| Compound | Space group | Case | Method | Result |
|---|---|---|---|---|
| Pb2ZnGe2O7 | P-421m, no. 113 | - | DFT (PBEsol) | m_e* 0.39 m_e |
| ordered Mg0.4Cd0.6S | I-4m2, no. 119 | keeping the Mg2Cd3Se5 lattice | DFT (r2SCAN) | Hill-averaged shear modulus G_H 20.28 GPa; polycrystalline Young's modulus (Hill) 50.19 GPa; elastic stiffness constant C11 63.58 GPa; elastic stiffness constant C12 9.34 GPa; elastic stiffness constant C13 23.11 GPa |